According to r2SCAN ΔSCF on r2SCAN+rVV10 geometries, a Xe atom (bonded to Ir of the surface) of reacted XeF2 (split into Xe (on Ir) and 2 × F (on Ir)) on Ir(111), with a quarter layer of O in fcc hollows (2×2) (coverage 0.98 per nm²) (remark: its lab check passed, but had no case like this; other products may be lower) has a binding energy of the Xe 3d5/2 photoemission line (zero at the Fermi level, calibrated using one measured line) of 669.31 eV.
At the PBEsol ΔSCF on r2SCAN+rVV10 geometries level, a Xe atom (no bond to the surface) of reacted XeF2 (split into Xe (with no bond to the surface), F (on Si) and F (on Ge)) on hydrogen-passivated Si<sub>0.5</sub>Ge<sub>0.5</sub>(100)-2×1 surface (one H on each dimer atom) (θ = 0.82 nm⁻²) (remark: its lab check passed, but had no case like this; one random arrangement of the alloy; other products may be lower) shows a Xe 3d5/2 core ionization energy (relative to the vacuum level of the surface with no adsorbate, calibrated using one experimental peak) of 675.03 eV.
According to PBEsol ΔSCF on r2SCAN+rVV10 geometries, a Xe atom (no bond to the surface) of reacted XeF2 (split into Xe (with no bond to the surface) and 2 × F (on Si)) on Si(100)-(2×1):Cl with Cl–Si–Si–Cl dimers (θ = 0.85 nm⁻²) (remark: its lab check passed, but had no case like this; other products may be lower) has a Xe 3d5/2 core ionization energy (relative to the vacuum level of the surface with no adsorbate, calibrated using one experimental peak) of 675.45 eV.
According to r2SCAN ΔSCF on r2SCAN+rVV10 geometries, a Xe atom (bonded to 2 F) of gaseous xenon difluoride (XeF2) (free gas-phase molecule) (remark: its lab check passed, but lacked some of these elements) has a Xe 3d5/2 CEBE (vs. vacuum, calibrated to one measured line) of 679.62 eV.
According to r2SCAN ΔSCF on r2SCAN+rVV10 geometries, a Xe atom (no bond to the surface) of reacted XeF2 (split into Xe (with no bond to the surface) and 2 × F (on Si)) on non-crystalline Si<sub>3</sub>N<sub>4</sub> functionalized with NH<sub>2</sub> at 4.3 groups/nm² and NH at 4.3 groups/nm² (θ = 0.86 nm⁻²) (remark: its lab check passed, but had no case like this; one small patch, and a learned potential made the glass; the surface is metastable, as it has a lower form; other products may be lower) has a Xe 3d5/2 core ionization energy (relative to the vacuum level of the surface with no adsorbate, calibrated using one experimental peak) of 675.10 eV.
At the RPBE ΔSCF on r2SCAN+rVV10 geometries level, a Xe atom (no bond to the surface) of reacted XeF2 (split into Xe (with no bond to the surface) and 2 × F (on Cu)) on clean Cu(111) (θ = 1.14 nm⁻²) (remark: its lab check passed, but had no case like this; other products may be lower) shows a binding energy of the Xe 3d5/2 photoemission line (zero at the Fermi level, calibrated using one measured line) of 670.11 eV.
At the HSE06 ΔSCF on r2SCAN+rVV10 geometries level, a Xe atom (no bond to the surface) of reacted XeF2 (split into Xe (with no bond to the surface), F (on P) and F (on In)) on clean (110) surface of InP (θ = 0.68 nm⁻²) (remark: its lab check passed, but had no case like this; other products may be lower) shows a Xe 3d5/2 core ionization energy (relative to the vacuum level of the surface with no adsorbate, calibrated using one experimental peak) of 675.29 eV.